DFT results

Cu2ZnTiS4 (space group Pma2) by r2SCAN → atomic volume 20.7 Å³ per atom
AuCrO2 (space group R-3m) by r2SCAN+U → atomic volume 12.1 Å³ per atom
defect chalcopyrite HgAl2Te4 by r2SCAN+rVV10 → atomic volume 32.1 Å³ per atom
TlCoF6 (space group Fm-3m) by HSE06 → atomic volume 16.7 Å³ per atom
NaAgCdSe2 (space group P3m1) by r2SCAN → atomic volume 24.2 Å³ per atom
Ta2W4GeB (space group Pmmm) by r2SCAN → atomic volume 15.0 Å³ per atom
AuMo2S4Br (space group Pmc21) by r2SCAN+rVV10 → atomic volume 21.1 Å³ per atom
RbBi2IF6 (space group Cmmm) by r2SCAN+rVV10 → atomic volume 19.8 Å³ per atom
KCd (space group P63/mmc) by r2SCAN → atomic volume 35.9 Å³ per atom
KTiTe2 (space group R3m) by r2SCAN+rVV10 → atomic volume 29.0 Å³ per atom
CoWO2F4 (space group Cm) by PBE → atomic volume 15.3 Å³ per atom
Y3Mg2TiS8 (space group R-3m) by r2SCAN → atomic volume 23.5 Å³ per atom
PO2Br (space group Pc) by r2SCAN+rVV10 → atomic volume 18.7 Å³ per atom
GdHfN2 (space group R-3m) by r2SCAN → atomic volume 13.2 Å³ per atom
Mg2NiMnO4 (space group Cc) by r2SCAN+U → atomic volume 9.7 Å³ per atom
RbSrCl3 (space group I4/mcm) by r2SCAN+rVV10 → atomic volume 33.2 Å³ per atom